DFT results

RbCa2Ta3O10 in P4/mmm was studied in r²SCAN, where its formation energy equals -3.14 eV/atom.
Mg3NF3 in Pm-3m was studied in r2SCAN+rVV10, where its formation energy equals -2.85 eV/atom.